Relaxed structures from a DFT study of the reaction S-H* + SiH3(NiPr2) → S-SiH3* + HNiPr2 (first ligand exchange) on zinc-blende ZnS(110), with one H2S for each top Zn, a third of them split into SH and H

They can include metastable forms and reference structures, such as a clean host or a free molecule. Learned potentials proposed many of the starting structures, and made any amorphous part.

A slab (C6H29NS36SiZn30), relaxed in r2SCAN+rVV10 with the first 24 atoms held:
103
Lattice="11.3905 0 0 0 10.7391 0 0 0 30" pbc="T T F"
S 1.895 3.932 6.009
S 5.694 3.935 6.002
S 9.492 3.94 6
S 1.895 9.301 6.009
S 5.688 9.309 6
S 9.487 9.304 6.002
Zn 0.001 4.998 6.58
Zn 3.793 4.993 6.576
Zn 7.592 4.996 6.572
Zn 3.789 10.368 6.58
Zn 7.589 10.366 6.572
Zn 11.387 10.363 6.576
Zn 5.689 2.686 7.943
Zn 9.492 2.686 7.937
Zn 5.689 8.055 7.937
Zn 9.491 8.056 7.943
Zn 1.89 2.691 7.958
Zn 1.901 8.06 7.958
S 3.791 1.343 8.073
S 7.591 1.341 8.067
S 11.386 1.336 8.069
S -0.001 6.712 8.073
S 3.794 6.706 8.069
S 7.59 6.71 8.067
S 1.893 4.003 9.921
S 5.709 4.013 9.9
S 9.492 3.996 9.923
S 1.88 9.386 9.909
S 5.693 9.365 9.913
S 9.484 9.359 9.929
Zn 3.791 5.345 9.974
Zn 7.616 5.37 9.979
Zn 11.383 5.357 9.986
Zn 3.801 10.713 9.974
Zn 7.593 10.72 9.977
Zn 11.357 10.733 9.98
Zn 5.69 2.605 11.73
Zn 1.899 7.982 11.742
S 3.78 1.329 11.845
S 11.376 1.354 11.848
S 3.803 6.699 11.845
S 7.603 1.312 11.877
Zn 1.892 2.727 11.872
Zn 9.468 2.728 11.883
S 7.597 6.726 11.856
S 11.378 6.688 11.887
Zn 5.686 8.096 11.871
Zn 9.51 8.097 11.895
S 5.612 4.126 13.558
S 1.975 9.511 13.579
Zn 11.347 5.19 13.681
Zn 7.673 5.324 13.679
Zn 7.655 10.563 13.677
Zn 11.298 10.713 13.688
Zn 4.031 0.106 13.809
S 1.849 3.923 13.819
Zn 3.559 5.44 13.798
S 5.74 9.317 13.814
S 9.435 3.916 13.861
S 9.551 9.281 13.876
H 5.506 3.294 14.62
H 2.034 8.665 14.632
H 0.703 2.458 14.984
H 6.911 7.783 15.035
H 4.232 7.747 15.129
H 8.193 2.308 15.159
H 10.884 7.668 15.215
S 7.699 1.172 15.733
S 0.203 1.358 15.655
S 3.956 1.439 15.659
H 6.382 1.539 15.655
S 3.637 6.676 15.698
S 7.376 6.667 15.686
H 1.273 6.832 15.725
S 11.329 6.504 15.761
H 1.484 0.974 15.921
H 6.088 6.287 15.946
H 4.401 0.473 16.482
H 5.517 9.044 16.932
H 2.76 9.483 16.985
H 7.031 9.371 17.793
H 1.54 8.597 17.908
C 5.942 9.383 17.88
C 2.203 9.467 17.924
H 1.584 10.366 17.987
H 5.649 10.423 18.049
H 4.469 5.68 18.778
H 2.143 6.427 18.776
H 5.969 7.507 18.876
N 4.049 8.228 19.017
C 5.495 8.483 19.032
C 3.158 9.393 19.116
H 3.793 10.284 19.085
Si 3.494 6.636 19.357
C 5.99 9.034 20.371
H 7.075 9.158 20.364
C 2.381 9.428 20.431
H 1.702 8.573 20.503
H 1.776 10.334 20.502
H 5.547 10.013 20.575
H 3.377 6.31 20.812
H 5.723 8.363 21.189
H 3.058 9.392 21.286

A slab (C6H29NS36SiZn30), relaxed in r2SCAN+rVV10 with the first 24 atoms held:
103
Lattice="11.3905 0 0 0 10.7391 0 0 0 30" pbc="T T F"
S 1.895 3.932 6.009
S 5.694 3.935 6.002
S 9.492 3.94 6
S 1.895 9.301 6.009
S 5.688 9.309 6
S 9.487 9.304 6.002
Zn 0.001 4.998 6.58
Zn 3.793 4.993 6.576
Zn 7.592 4.996 6.572
Zn 3.789 10.368 6.58
Zn 7.589 10.366 6.572
Zn 11.387 10.363 6.576
Zn 5.689 2.686 7.943
Zn 9.492 2.686 7.937
Zn 5.689 8.055 7.937
Zn 9.491 8.056 7.943
Zn 1.89 2.691 7.958
Zn 1.901 8.06 7.958
S 3.791 1.343 8.073
S 7.591 1.341 8.067
S 11.386 1.336 8.069
S -0.001 6.712 8.073
S 3.794 6.706 8.069
S 7.59 6.71 8.067
S 1.892 4 9.925
S 5.709 4.012 9.899
S 9.491 3.996 9.922
S 1.879 9.384 9.911
S 5.692 9.369 9.908
S 9.489 9.359 9.931
Zn 3.79 5.341 9.971
Zn 7.616 5.369 9.978
Zn 11.383 5.357 9.99
Zn 3.798 10.716 9.976
Zn 7.596 10.718 9.975
Zn 11.359 10.738 9.982
Zn 5.692 2.604 11.73
Zn 1.895 7.967 11.735
S 3.783 1.328 11.849
S 11.378 1.365 11.849
S 3.805 6.694 11.84
S 7.595 6.738 11.845
S 7.605 1.314 11.872
Zn 1.902 2.736 11.889
Zn 9.466 2.737 11.889
S 11.379 6.671 11.904
Zn 5.682 8.101 11.863
Zn 9.516 8.09 11.894
S 5.615 4.138 13.552
S 1.979 9.501 13.566
Zn 11.303 10.692 13.648
Zn 11.346 5.161 13.71
Zn 7.67 5.345 13.67
Zn 7.648 10.569 13.67
Zn 4.028 0.106 13.817
Zn 3.527 5.436 13.785
S 5.738 9.32 13.806
S 1.846 3.898 13.851
S 9.415 3.923 13.863
S 9.545 9.283 13.875
H 5.563 3.308 14.616
H 2.025 8.666 14.628
H 6.878 7.799 15.025
H 8.138 2.336 15.142
H 3.379 2.443 15.121
H 4.22 7.748 15.109
H 10.881 7.657 15.205
S 0.206 1.247 15.7
S 7.702 1.181 15.726
S 3.933 1.362 15.717
H 6.37 1.504 15.727
S 3.617 6.684 15.682
S 7.366 6.69 15.677
H 1.27 6.83 15.724
H 1.583 1.21 15.751
S 11.325 6.504 15.773
H 6.087 6.292 15.948
H 0.091 0.16 16.489
H 5.367 9.08 16.817
H 2.754 9.58 17.115
H 6.877 9.595 17.589
C 5.799 9.481 17.735
H 5.382 10.478 17.901
H 1.579 8.558 17.963
C 2.203 9.452 18.048
H 1.553 10.319 18.192
H 4.657 5.701 18.699
H 6.043 7.606 18.704
H 2.294 6.31 18.798
C 5.528 8.55 18.916
N 4.105 8.209 19.041
C 3.167 9.323 19.229
Si 3.651 6.58 19.342
H 3.76 10.241 19.268
H 7.185 9.297 20.109
C 6.113 9.116 20.211
C 2.401 9.218 20.547
H 5.641 10.067 20.471
H 1.761 8.331 20.558
H 1.756 10.088 20.691
H 3.599 6.2 20.788
H 5.959 8.423 21.04
H 3.087 9.149 21.391

A slab (C6H29NS36SiZn30), relaxed in r2SCAN+rVV10 with the first 24 atoms held:
103
Lattice="11.3905 0 0 0 10.7391 0 0 0 30" pbc="T T F"
S 1.895 3.932 6.009
S 5.694 3.935 6.002
S 9.492 3.94 6
S 1.895 9.301 6.009
S 5.688 9.309 6
S 9.487 9.304 6.002
Zn 0.001 4.998 6.58
Zn 3.793 4.993 6.576
Zn 7.592 4.996 6.572
Zn 3.789 10.368 6.58
Zn 7.589 10.366 6.572
Zn 11.387 10.363 6.576
Zn 5.689 2.686 7.943
Zn 9.492 2.686 7.937
Zn 5.689 8.055 7.937
Zn 9.491 8.056 7.943
Zn 1.89 2.691 7.958
Zn 1.901 8.06 7.958
S 3.791 1.343 8.073
S 7.591 1.341 8.067
S 11.386 1.336 8.069
S -0.001 6.712 8.073
S 3.794 6.706 8.069
S 7.59 6.71 8.067
S 1.891 4.001 9.921
S 5.705 4.013 9.904
S 9.492 3.994 9.923
S 1.885 9.385 9.913
S 5.695 9.364 9.914
S 9.486 9.363 9.926
Zn 3.787 5.347 9.977
Zn 7.612 5.363 9.972
Zn 11.384 5.358 9.988
Zn 3.806 10.716 9.975
Zn 7.591 10.722 9.979
Zn 11.364 10.73 9.976
Zn 5.693 2.62 11.748
S 3.79 1.331 11.844
S 11.384 1.351 11.842
S 7.595 6.727 11.839
Zn 1.898 7.99 11.754
S 7.598 1.31 11.885
Zn 1.903 2.727 11.874
Zn 9.475 2.714 11.873
S 3.796 6.697 11.851
S 11.382 6.685 11.893
Zn 5.677 8.092 11.869
Zn 9.507 8.087 11.879
S 5.632 4.156 13.577
S 1.96 9.528 13.597
Zn 11.388 5.18 13.687
Zn 7.692 5.334 13.666
Zn 7.609 10.553 13.683
Zn 11.29 10.717 13.685
Zn 4.027 0.107 13.811
S 1.875 3.899 13.83
S 9.455 3.923 13.844
Zn 3.554 5.446 13.813
S 5.71 9.289 13.825
S 9.531 9.294 13.854
H 5.547 3.337 14.65
H 2.019 8.688 14.654
H 6.582 7.571 15.118
H 1.068 2.19 15.153
H 10.514 2.247 15.204
H 7.98 2.32 15.169
H 8.514 7.572 15.222
H 11.044 7.692 15.178
H 4.132 7.771 15.163
S 0.076 1.374 15.645
S 3.996 1.484 15.624
S 7.529 6.723 15.635
S 7.582 1.151 15.734
H 6.216 1.432 15.658
S 0.008 6.513 15.745
S 3.578 6.672 15.716
H 1.383 6.769 15.73
H 4.269 0.503 16.502
H 2.726 9.544 17.026
H 5.457 8.671 17.141
H 1.319 8.788 17.783
C 2.065 9.58 17.895
H 1.546 10.541 17.901
H 5.225 10.2 18.009
C 5.673 9.206 18.069
H 6.754 9.344 18.154
H 5.832 6.51 18.506
H 3.656 5.536 18.706
H 1.565 6.717 18.872
N 3.694 8.168 19.141
C 2.864 9.388 19.183
C 5.136 8.414 19.264
H 3.561 10.228 19.268
Si 2.95 6.634 19.4
C 5.924 7.12 19.406
H 6.98 7.348 19.555
H 5.312 9.016 20.172
H 5.588 6.53 20.262
H 1.199 8.654 20.377
C 1.957 9.442 20.411
H 1.433 10.399 20.46
H 2.838 6.235 20.837
H 2.538 9.318 21.326

A slab (C6H29NS36SiZn30), relaxed in r2SCAN+rVV10 with the first 24 atoms held:
103
Lattice="11.3905 0 0 0 10.7391 0 0 0 30" pbc="T T F"
S 1.895 3.932 6.009
S 5.694 3.935 6.002
S 9.492 3.94 6
S 1.895 9.301 6.009
S 5.688 9.309 6
S 9.487 9.304 6.002
Zn 0.001 4.998 6.58
Zn 3.793 4.993 6.576
Zn 7.592 4.996 6.572
Zn 3.789 10.368 6.58
Zn 7.589 10.366 6.572
Zn 11.387 10.363 6.576
Zn 5.69 2.686 7.943
Zn 9.492 2.686 7.937
Zn 5.688 8.055 7.937
Zn 9.491 8.056 7.943
Zn 1.89 2.691 7.958
Zn 1.901 8.06 7.958
S 3.791 1.343 8.074
S 7.591 1.341 8.067
S 11.386 1.336 8.069
S -0.001 6.712 8.073
S 3.794 6.706 8.069
S 7.59 6.71 8.067
S 1.895 3.991 9.934
S 5.701 4.014 9.897
S 9.494 3.993 9.921
S 1.878 9.386 9.911
S 5.688 9.369 9.909
S 9.492 9.362 9.919
Zn 11.362 0.006 9.991
Zn 3.782 5.35 9.982
Zn -0.001 5.353 9.981
Zn 7.614 5.357 9.967
Zn 3.796 10.716 9.976
Zn 7.594 10.714 9.97
Zn 5.69 2.609 11.731
S 3.784 1.329 11.848
S 7.584 6.743 11.817
Zn 1.89 8.006 11.763
S 7.6 1.306 11.867
S 11.377 1.336 11.873
Zn 1.884 2.718 11.901
Zn 9.478 2.708 11.875
S 0.002 6.664 11.896
S 3.795 6.715 11.854
Zn 5.677 8.111 11.871
Zn 9.522 8.069 11.86
S 5.612 4.147 13.546
Zn 11.37 5.092 13.644
Zn 7.674 5.341 13.622
S 1.96 9.544 13.6
Zn 7.67 10.547 13.652
Zn 11.251 0.016 13.786
Zn 4.02 0.123 13.819
S 9.405 3.924 13.832
Zn 3.536 5.423 13.774
S 9.541 9.235 13.84
S 5.736 9.326 13.828
S 1.88 3.878 13.871
H 5.509 3.309 14.605
H 2.05 8.686 14.638
H 6.835 7.812 14.977
H 8.355 2.336 15.077
H 10.823 7.61 15.089
H 4.225 7.727 15.191
H 1.059 1.859 15.532
H 6.483 1.639 15.555
S 7.387 6.722 15.627
H 1.238 6.824 15.623
S 7.785 1.232 15.669
S 11.247 1.271 15.712
S 4.078 1.455 15.685
S 11.299 6.485 15.703
S 3.616 6.644 15.722
H 6.139 6.269 15.93
H 4.669 0.501 16.429
H 9.64 9.429 16.647
H 2.382 10.311 16.915
H 0.138 0.185 17.301
H 0.467 8.706 17.257
H 2.874 8.675 17.372
C 9.401 9.282 17.703
C 2.359 9.573 17.719
H 8.317 9.359 17.798
H 9.688 8.269 17.989
C 0.942 9.198 18.109
H 9.65 0.577 18.26
N 0.139 10.471 18.305
H 2.014 1.632 18.401
H 2.921 9.968 18.572
C 10.036 10.343 18.582
H 1.592 7.426 19.075
Si 0.94 1.076 19.239
C 0.918 8.255 19.297
H 11.256 2.057 19.485
H 11.321 7.834 19.48
C 9.709 10.157 20.056
H 1.272 8.743 20.208
H 8.627 10.221 20.174
H 10.029 9.188 20.435
H 1.454 0.536 20.517
H 10.148 0.196 20.683

A slab (H14S36SiZn30), relaxed in r2SCAN+rVV10 with the first 24 atoms held:
81
Lattice="11.3905 0 0 0 10.7391 0 0 0 30" pbc="T T F"
S 1.895 3.932 6.009
S 5.694 3.935 6.002
S 9.492 3.94 6
S 1.895 9.301 6.009
S 5.688 9.309 6
S 9.487 9.304 6.002
Zn 0.001 4.998 6.58
Zn 3.793 4.993 6.576
Zn 7.592 4.996 6.572
Zn 3.789 10.368 6.58
Zn 7.589 10.366 6.572
Zn 11.387 10.363 6.576
Zn 5.689 2.686 7.943
Zn 9.492 2.686 7.937
Zn 5.689 8.055 7.937
Zn 9.491 8.056 7.943
Zn 1.89 2.691 7.958
Zn 1.901 8.06 7.958
S 3.791 1.343 8.073
S 7.591 1.341 8.067
S 11.386 1.336 8.069
S -0.001 6.712 8.073
S 3.794 6.706 8.069
S 7.59 6.71 8.067
S 1.892 3.999 9.922
S 5.708 4.012 9.904
S 9.49 3.991 9.923
S 1.881 9.386 9.91
S 5.692 9.367 9.911
S 9.488 9.364 9.929
Zn 3.789 5.34 9.97
Zn 7.616 5.366 9.973
Zn 11.38 5.353 9.985
Zn 3.803 10.718 9.978
Zn 7.591 10.723 9.978
Zn 11.361 10.738 9.982
Zn 5.69 2.619 11.747
Zn 1.89 7.961 11.727
S 3.805 6.696 11.838
S 7.595 6.736 11.835
S 3.791 1.328 11.853
S 7.599 1.319 11.878
S 11.381 1.363 11.851
Zn 1.909 2.728 11.88
Zn 9.467 2.732 11.892
S 11.375 6.664 11.899
Zn 5.684 8.107 11.873
Zn 9.514 8.084 11.882
S 5.617 4.164 13.583
S 1.974 9.492 13.553
Zn 11.353 5.145 13.701
Zn 7.691 5.349 13.664
Zn 7.616 10.555 13.662
Zn 11.319 10.705 13.664
Zn 4.024 0.072 13.809
S 1.858 3.89 13.842
Zn 3.526 5.442 13.78
S 5.729 9.294 13.826
S 9.421 3.913 13.868
S 9.546 9.303 13.855
H 2.053 8.68 14.63
H 5.578 3.339 14.65
H 3.394 2.409 15.128
H 6.509 7.594 15.099
H 11.021 7.675 15.135
H 8.113 2.314 15.184
H 8.448 7.581 15.262
S 7.447 6.736 15.633
S 3.581 6.816 15.617
S 7.671 1.149 15.736
S 0.236 1.259 15.705
S 3.894 1.303 15.722
H 6.341 1.477 15.736
S 11.372 6.513 15.742
H 1.351 6.758 15.688
H 1.621 1.204 15.751
H 0.109 0.192 16.518
H 4.568 4.294 16.879
Si 3.52 5.321 17.12
H 2.202 4.632 17.159
H 3.764 5.952 18.44

A slab (H14S36SiZn30), relaxed in r2SCAN+rVV10 with the first 24 atoms held:
81
Lattice="11.3905 0 0 0 10.7391 0 0 0 30" pbc="T T F"
S 1.895 3.932 6.009
S 5.694 3.935 6.002
S 9.492 3.94 6
S 1.895 9.301 6.009
S 5.688 9.309 6
S 9.487 9.304 6.002
Zn 0.001 4.998 6.58
Zn 3.793 4.993 6.576
Zn 7.592 4.996 6.572
Zn 3.789 10.368 6.58
Zn 7.589 10.366 6.572
Zn 11.387 10.363 6.576
Zn 5.689 2.686 7.943
Zn 9.492 2.686 7.937
Zn 5.689 8.055 7.937
Zn 9.491 8.056 7.943
Zn 1.89 2.691 7.958
Zn 1.901 8.06 7.958
S 3.791 1.343 8.073
S 7.591 1.341 8.067
S 11.386 1.336 8.069
S -0.001 6.712 8.073
S 3.794 6.706 8.069
S 7.59 6.71 8.067
S 1.894 4.002 9.923
S 5.707 4.016 9.902
S 9.492 3.996 9.919
S 1.879 9.383 9.912
S 5.69 9.364 9.911
S 9.487 9.36 9.93
Zn 3.79 5.346 9.977
Zn 7.617 5.367 9.975
Zn 11.384 5.356 9.986
Zn 3.8 10.715 9.975
Zn 7.59 10.717 9.973
Zn 11.359 10.736 9.981
Zn 5.687 2.617 11.739
Zn 1.892 7.959 11.731
S 3.785 1.332 11.844
S 11.38 1.366 11.844
S 7.598 6.735 11.84
S 7.6 1.323 11.864
Zn 1.901 2.74 11.887
Zn 9.465 2.734 11.881
S 3.804 6.692 11.857
S 11.377 6.661 11.904
Zn 5.687 8.1 11.873
Zn 9.522 8.089 11.891
S 5.603 4.148 13.58
S 1.978 9.495 13.557
Zn 7.648 10.564 13.646
Zn 11.351 5.131 13.699
Zn 7.674 5.352 13.67
Zn 11.314 10.71 13.66
Zn 4.024 0.073 13.786
Zn 3.513 5.42 13.795
S 5.749 9.314 13.813
S 1.849 3.874 13.862
S 9.406 3.913 13.859
S 9.556 9.296 13.864
H 5.537 3.321 14.644
H 2.057 8.677 14.628
H 6.848 7.833 14.972
H 8.194 2.32 15.146
H 10.826 7.644 15.151
S 7.389 6.746 15.637
S 7.703 1.175 15.712
S 0.241 1.297 15.678
H 1.633 1.343 15.676
S 3.873 1.383 15.654
H 6.39 1.541 15.668
S 11.278 6.504 15.745
H 1.216 6.84 15.68
S 3.6 6.78 15.652
H 6.128 6.326 15.921
H 0.209 0.228 16.497
H 4.184 0.379 16.495
H 4.444 4.298 17.084
H 2.052 4.606 17.061
Si 3.357 5.31 17.162
H 3.432 5.979 18.485

A slab (H14S36SiZn30), relaxed in r2SCAN+rVV10 with the first 24 atoms held:
81
Lattice="11.3905 0 0 0 10.7391 0 0 0 30" pbc="T T F"
S 1.895 3.932 6.009
S 5.694 3.935 6.002
S 9.492 3.94 6
S 1.895 9.301 6.009
S 5.688 9.309 6
S 9.487 9.304 6.002
Zn 0.001 4.998 6.58
Zn 3.793 4.993 6.576
Zn 7.592 4.996 6.572
Zn 3.789 10.368 6.58
Zn 7.589 10.366 6.572
Zn 11.387 10.363 6.576
Zn 5.689 2.686 7.943
Zn 9.492 2.686 7.937
Zn 5.689 8.055 7.937
Zn 9.491 8.056 7.943
Zn 1.89 2.691 7.958
Zn 1.901 8.06 7.958
S 3.791 1.343 8.073
S 7.591 1.341 8.067
S 11.386 1.336 8.069
S -0.001 6.712 8.073
S 3.794 6.706 8.069
S 7.59 6.71 8.067
S 1.895 4 9.923
S 5.71 4.011 9.902
S 9.489 3.992 9.925
S 1.878 9.385 9.909
S 5.691 9.365 9.914
S 9.488 9.363 9.928
Zn 11.359 0 9.982
Zn 3.792 5.341 9.971
Zn 7.616 5.369 9.976
Zn 11.381 5.351 9.983
Zn 3.801 10.715 9.975
Zn 7.591 10.719 9.978
Zn 5.692 2.594 11.724
Zn 1.892 7.965 11.731
S 11.382 1.374 11.845
S 3.807 6.699 11.839
S 7.593 6.746 11.836
S 3.786 1.321 11.852
S 7.601 1.302 11.886
Zn 1.911 2.732 11.883
Zn 9.457 2.726 11.89
S 11.375 6.668 11.892
Zn 5.682 8.124 11.893
Zn 9.518 8.096 11.892
S 1.985 9.502 13.549
S 5.607 4.136 13.555
Zn 7.667 5.346 13.638
Zn 11.316 10.7 13.643
Zn 11.336 5.151 13.681
Zn 7.624 10.522 13.676
Zn 4.064 0.06 13.804
S 1.845 3.904 13.846
Zn 3.533 5.429 13.763
S 9.404 3.921 13.867
S 5.743 9.268 13.861
S 9.564 9.292 13.866
H 5.569 3.308 14.62
H 2.042 8.692 14.627
H 3.389 2.407 15.104
H 10.814 7.664 15.144
H 8.113 2.306 15.162
S 3.67 6.787 15.623
H 5.97 6.801 15.601
H 1.616 1.208 15.74
S 7.677 1.151 15.738
S 0.235 1.267 15.69
S 3.913 1.316 15.706
H 6.346 1.474 15.722
S 11.277 6.524 15.735
S 7.344 6.666 15.67
H 1.208 6.869 15.682
H 0.1 0.199 16.5
H 7.267 5.582 16.467
H 4.622 4.293 16.956
H 2.231 4.572 17.075
Si 3.53 5.292 17.121
H 3.678 5.93 18.453

A slab (H14S36SiZn30), relaxed in r2SCAN+rVV10 with the first 24 atoms held:
81
Lattice="11.3905 0 0 0 10.7391 0 0 0 30" pbc="T T F"
S 1.895 3.932 6.009
S 5.694 3.935 6.002
S 9.492 3.94 6
S 1.895 9.301 6.009
S 5.688 9.309 6
S 9.487 9.304 6.002
Zn 0.001 4.998 6.58
Zn 3.793 4.993 6.576
Zn 7.592 4.996 6.572
Zn 3.789 10.368 6.58
Zn 7.589 10.366 6.572
Zn 11.387 10.363 6.576
Zn 5.69 2.686 7.943
Zn 9.492 2.686 7.937
Zn 5.688 8.055 7.937
Zn 9.491 8.056 7.943
Zn 1.89 2.691 7.958
Zn 1.901 8.06 7.958
S 3.791 1.343 8.074
S 7.591 1.341 8.067
S 11.386 1.336 8.069
S -0.001 6.712 8.073
S 3.794 6.706 8.069
S 7.59 6.71 8.067
S 1.893 4 9.923
S 5.708 4.014 9.905
S 9.49 3.993 9.922
S 1.881 9.384 9.91
S 5.691 9.364 9.913
S 9.487 9.362 9.93
Zn 3.79 5.343 9.973
Zn 7.616 5.367 9.974
Zn 11.382 5.353 9.986
Zn 3.803 10.716 9.975
Zn 7.589 10.72 9.976
Zn 11.361 10.736 9.981
Zn 5.69 2.623 11.749
Zn 1.889 7.958 11.727
S 3.789 1.335 11.843
S 11.382 1.364 11.845
S 3.802 6.693 11.847
S 7.595 6.735 11.839
S 7.598 1.32 11.873
Zn 1.905 2.738 11.886
Zn 9.468 2.729 11.885
S 11.375 6.66 11.903
Zn 5.682 8.101 11.877
Zn 9.518 8.083 11.884
S 5.61 4.163 13.59
S 1.972 9.494 13.552
Zn 11.367 5.127 13.697
Zn 7.689 5.34 13.662
Zn 7.622 10.554 13.652
Zn 11.322 10.723 13.671
Zn 4.02 0.066 13.778
Zn 3.516 5.429 13.787
S 5.731 9.299 13.827
S 1.863 3.869 13.861
S 9.422 3.909 13.863
S 9.553 9.308 13.855
H 2.06 8.679 14.627
H 5.546 3.345 14.66
H 6.508 7.576 15.112
H 11.013 7.665 15.131
H 8.163 2.315 15.158
H 8.448 7.59 15.24
S 7.464 6.734 15.632
S 3.576 6.82 15.616
S 7.679 1.166 15.718
S 0.254 1.296 15.687
H 1.65 1.338 15.68
S 3.863 1.374 15.652
H 6.362 1.526 15.678
S 11.367 6.505 15.739
H 1.345 6.756 15.685
H 0.223 0.224 16.504
H 4.159 0.361 16.489
H 4.603 4.354 16.958
H 2.214 4.617 17.149
Si 3.51 5.345 17.14
H 3.688 6.01 18.455

A slab (H14S36SiZn30), relaxed in r2SCAN+rVV10 with the first 24 atoms held:
81
Lattice="11.3905 0 0 0 10.7391 0 0 0 30" pbc="T T F"
S 1.895 3.932 6.009
S 5.694 3.935 6.002
S 9.492 3.94 6
S 1.895 9.301 6.009
S 5.688 9.309 6
S 9.487 9.304 6.002
Zn 0.001 4.998 6.58
Zn 3.793 4.993 6.576
Zn 7.592 4.996 6.572
Zn 3.789 10.368 6.58
Zn 7.589 10.366 6.572
Zn 11.387 10.363 6.576
Zn 5.689 2.686 7.943
Zn 9.492 2.686 7.937
Zn 5.689 8.055 7.937
Zn 9.491 8.056 7.943
Zn 1.89 2.691 7.958
Zn 1.901 8.06 7.958
S 3.791 1.343 8.073
S 7.591 1.341 8.067
S 11.386 1.336 8.069
S -0.001 6.712 8.073
S 3.794 6.706 8.069
S 7.59 6.71 8.067
S 5.704 4.008 9.894
S 9.501 3.985 9.918
S 1.883 9.4 9.901
S 5.686 9.381 9.903
S 9.482 9.383 9.892
Zn 7.587 -0.001 9.988
Zn 11.36 0.011 9.997
S 1.896 3.973 9.99
Zn 0 5.336 9.971
Zn 3.789 5.336 9.976
Zn 7.619 5.344 9.957
Zn 3.796 10.732 9.984
Zn 5.697 2.641 11.751
S 0.017 6.701 11.838
S 3.809 6.692 11.845
S 7.6 6.705 11.809
Zn 1.928 8.021 11.75
Zn 5.711 8.083 11.835
Zn 9.507 8.078 11.808
S 7.6 1.34 11.883
S 11.348 1.317 11.903
S 3.792 1.351 11.872
Zn 1.847 2.607 11.902
Zn 9.479 2.738 11.896
S 5.599 4.164 13.592
S 2.013 9.516 13.564
Zn 7.67 5.358 13.671
Zn 11.221 5.362 13.704
Zn 7.7 10.573 13.676
Zn 4.063 0.058 13.798
S 9.548 9.242 13.751
S 5.797 9.304 13.76
Zn 11.304 10.711 13.845
S 9.433 3.954 13.854
S 1.815 4.051 13.925
Zn 3.628 5.581 13.88
H 5.55 3.301 14.638
H 2.185 8.65 14.595
H 6.89 7.828 14.968
H 10.622 7.869 15.038
H 4.398 7.859 15.103
H 8.414 2.228 15.208
S 4.238 1.384 15.627
H 6.558 1.527 15.629
S 7.446 6.754 15.637
H 1.062 7.188 15.638
S 7.862 1.101 15.74
S 11.161 6.771 15.685
S 3.667 6.894 15.711
S 0.087 1.075 15.781
H 6.205 6.328 15.997
H 1.301 0.574 16.07
Si 1.417 3.803 16.096
H 11.357 3.893 16.327
H 4.65 0.406 16.454
H 1.994 5.103 16.536
H 2.174 2.747 16.769
